Simulation summary

Calculations on rhombohedral BiSm2Te (R-3m) with r2SCAN (remark: 4f moments left out) yield a total magnetic moment per atom of 0.00 μB per atom.